{"compound": "ScZrW4", "space_group": "F-43m", "method": "PET-OMAD-S (machine-learned potential)", "E_form [eV/atom]": -0.07}